DFT-HSE06 predicts that Br8In2PaTl (P2/m, No. 10) has a calculated VBM–CBM gap of 1.48 eV.